Simulation summary

CoSi$_{2}$, open ledge with line direction [11$\bar{2}$] on the (111)-oriented surface, fluorite structure, unreconstructed, terraces terminated by a complete Si-Co-Si trilayer, single-layer step, from vicinal (153) with terrace width 5.6 Å, third most stable edge termination in PBEsol at mid-range chemical potentials, lowest-coordinated atom 4-fold Co, Si deficit of 1 per period relative to bulk plus terraces by r²SCAN+rVV10 on rescaled PBEsol geometries (remark: this method missed its lab check) => ledge energy per edge period with μ at the mean of its pure-element bounds 2308 meV, step formation energy β per unit length (chemical potentials halfway between the elemental limits) 355.0 meV/Å, E$_{step}$ per period (Co-rich, μ_Co = μ of pure Co) 1983 meV, E$_{step}$ per period (Si-rich, μ_Si = μ of pure Si) 2632 meV
NiSi2, B step (close-packed, with a triangular microfacet) on the (111) surface, fluorite structure, unreconstructed, terrace ending in a whole Si-Ni-Si layer, one layer high, from the vicinal (553) surface with terraces 14.3 Å wide, second lowest-energy edge termination in PBEsol at midway chemical potentials, whose least coordinated atom is Ni with 4 neighbours, with 1 fewer Si atom per period than the crystal and its terraces would have by LDA on rescaled PBEsol geometries (remark: the same calculation in r2SCAN+rVV10 missed its lab check) => ledge energy per edge period with μ at the mean of its pure-element bounds 915 meV, step formation energy β per unit length (chemical potentials halfway between the elemental limits) 241.4 meV/Å, E$_{step}$ per period (Ni-rich, μ_Ni = μ of pure Ni) 570 meV, E$_{step}$ per period (Si-rich, μ_Si = μ of pure Si) 1260 meV
cubic Cu [Fm$\bar{3}$m], open ledge with line direction [11$\bar{2}$] on the (111)-oriented surface, one atomic layer in height, derived from (465) without reconstruction, steps separated by terraces of width 12.6 Å by LDA on rescaled PBEsol geometries (remark: the same calculation in r2SCAN+rVV10 missed its lab check) => formation energy per step-edge period 647 meV, ledge energy per unit length 149.9 meV/Å
hexagonal Ru [P6$_{3}$/mmc], [1$\bar{2}$10] step (for a miscut toward (10$\bar{1}$0)) on the (10$\bar{1}$1) surface, (30$\bar{3}$2) vicinal slab, no reconstruction, step height 1 layer, terrace width 13.4 Å, short first interlayer spacing on the terrace, second-lowest-energy step-edge termination (PBEsol), minimum coordination number 6 at Ru by LDA on rescaled PBEsol geometries (remark: the same calculation in r2SCAN+rVV10 missed its lab check; depends on the convention for the terraces' area, here their perpendicular projection) => formation energy per step-edge period 851 meV, ledge energy per unit length 318.3 meV/Å
cubic Ir [Fm$\bar{3}$m], B-steps, running along a close-packed direction with triangular microfacets, on the (111) surface, one atomic layer in height, derived from (775) without reconstruction, steps separated by terraces of width 14.9 Å by LDA on rescaled PBEsol geometries (remark: the same calculation in r2SCAN+rVV10 missed its lab check) => formation energy per step-edge period 673 meV, ledge energy per unit length 248.7 meV/Å
TiN [Fm-3m], A step (close-packed, with a square microfacet) on the N-ended (111) surface, unreconstructed, one layer high, from the vicinal (112) surface with terraces 6.9 Å wide, lowest-energy edge termination in PBEsol at midway chemical potentials, whose least coordinated atom is N with 3 neighbours, with 0.33 fewer N atoms per period than the crystal and its terraces would have by DFT-PBEsol (remark: the same calculation in r2SCAN+rVV10 missed its lab check; the unreconstructed terrace may be unstable against steps) => ledge energy per edge period with μ at the mean of its pure-element bounds -825 meV, step formation energy β per unit length (chemical potentials halfway between the elemental limits) -277.1 meV/Å, E$_{step}$ per period (Ti-rich, μ_Ti = μ of pure Ti) -1473 meV, E$_{step}$ per period (N-rich, μ_N = μ of pure N) -177 meV
RuAl [Pm-3m], step along [010] on the Al-ended (100) surface, unreconstructed, one layer high, from the vicinal (301) surface with terraces 8.9 Å wide, lowest-energy edge termination in PBEsol at midway chemical potentials, whose least coordinated atom is Al with 6 neighbours, with 0.5 more Al atoms per period than the crystal and its terraces would have by RPBE on rescaled PBEsol geometries (remark: the same calculation in r2SCAN+rVV10 missed its lab check) => ledge energy per edge period with μ at the mean of its pure-element bounds 887 meV, step formation energy β per unit length (chemical potentials halfway between the elemental limits) 293.6 meV/Å, E$_{step}$ per period (Ru-rich, μ_Ru = μ of pure Ru) 1202 meV, E$_{step}$ per period (Al-rich, μ_Al = μ of pure Al) 572 meV
WSi$_{2}$, ledge along [1$\bar{1}$1] on the (110)-oriented surface, C11b structure, unreconstructed, one layer high, from the vicinal (3 2 -1) surface with terraces 9.8 Å wide, lowest-energy edge termination in PBEsol at midway chemical potentials, whose least coordinated atom is Si with 5 neighbours, stoichiometric by LDA on rescaled PBEsol geometries (remark: the same calculation in r2SCAN+rVV10 missed its lab check) => formation energy per step-edge period 454 meV, ledge energy per unit length 100.7 meV/Å
Al [Fm-3m], step along [011] on the (100) surface, unreconstructed, one layer high, from the vicinal (5 -1 1) surface with terraces 7.1 Å wide by r²SCAN+rVV10 on rescaled PBEsol geometries (remark: this method missed its lab check) => formation energy per step-edge period 128 meV, ledge energy per unit length 45.4 meV/Å
MoSi2, step along [1-11] on the (110) surface, C11b structure, unreconstructed, one layer high, from the vicinal (2 1 -1) surface with terraces 5.9 Å wide, third lowest-energy edge termination in PBEsol at midway chemical potentials, whose least coordinated atom is Mo with 5 neighbours, with 1 fewer Si atom per period than the crystal and its terraces would have by RPBE on rescaled PBEsol geometries (remark: the same calculation in r2SCAN+rVV10 missed its lab check) => ledge energy per edge period with μ at the mean of its pure-element bounds 1371 meV, step formation energy β per unit length (chemical potentials halfway between the elemental limits) 300.7 meV/Å, E$_{step}$ per period (Mo-rich, μ_Mo = μ of pure Mo) 1022 meV, E$_{step}$ per period (Si-rich, μ_Si = μ of pure Si) 1721 meV
Ta [Im-3m], step along [001] on the (110) surface, unreconstructed, one layer high, from the vicinal (750) surface with terraces 13.9 Å wide by r²SCAN+rVV10 on rescaled PBEsol geometries (remark: this method missed its lab check) => formation energy per step-edge period 453 meV, ledge energy per unit length 137.3 meV/Å
hexagonal Ti [P6$_{3}$/mmc], close-packed ledges of alternating A and B character on the (0001) surface plane, unreconstructed monolayer-high steps modeled by a (01$\bar{1}$4) vicinal slab with 5.0 Å terraces, mean value for the two steps that alternate by RPBE on rescaled PBEsol geometries (remark: the same calculation in r2SCAN+rVV10 missed its lab check) => formation energy per step-edge period 232 meV, ledge energy per unit length 78.3 meV/Å
cubic Rh [Fm$\bar{3}$m], B-steps, running along a close-packed direction with triangular microfacets, on the (111) surface, one atomic layer in height, derived from (331) without reconstruction, steps separated by terraces of width 5.4 Å by DFT-PBEsol (remark: the same calculation in r2SCAN+rVV10 missed its lab check) => formation energy per step-edge period 535 meV, ledge energy per unit length 200.6 meV/Å
cubic Mo [Im$\bar{3}$m], ledge along [$\bar{1}$11] on the (211)-oriented surface, one atomic layer in height, derived from (734) without reconstruction, steps separated by terraces of width 15.5 Å by DFT-PBEsol (remark: the same calculation in r2SCAN+rVV10 missed its lab check) => formation energy per step-edge period 187 meV, ledge energy per unit length 69.0 meV/Å
cubic NiAl [Pm$\bar{3}$m], [011]-oriented step edge on the aluminum-terminated (100) face, unreconstructed, one layer high, from the vicinal (6 -1 1) surface with terraces 12.2 Å wide, second lowest-energy edge termination in PBEsol at midway chemical potentials, whose least coordinated atom is Al with 6 neighbours, stoichiometric by r²SCAN+rVV10 on rescaled PBEsol geometries (remark: this method missed its lab check) => formation energy per step-edge period 450 meV, ledge energy per unit length 111.4 meV/Å
Al3Sc, B step (close-packed, with a triangular microfacet) on the (111) surface, L12 structure, unreconstructed, one layer high, from the vicinal (221) surface with terraces 8.3 Å wide, second lowest-energy edge termination in PBEsol at midway chemical potentials, whose least coordinated atom is Al with 7 neighbours, with 0.33 fewer Sc atoms per period than the crystal and its terraces would have by DFT-PBEsol (remark: the same calculation in r2SCAN+rVV10 missed its lab check) => ledge energy per edge period with μ at the mean of its pure-element bounds 629 meV, step formation energy β per unit length (chemical potentials halfway between the elemental limits) 109.2 meV/Å, E$_{step}$ per period (Al-rich, μ_Al = μ of pure Al) 315 meV, E$_{step}$ per period (Sc-rich, μ_Sc = μ of pure Sc) 943 meV
cubic W [Im$\bar{3}$m], ledge along [1$\bar{1}$0] on the (110)-oriented surface, one atomic layer in height, derived from (3 3 $\bar{2}$) without reconstruction, steps separated by terraces of width 4.7 Å by DFT-PBEsol (remark: the same calculation in r2SCAN+rVV10 missed its lab check) => formation energy per step-edge period 1031 meV, ledge energy per unit length 230.9 meV/Å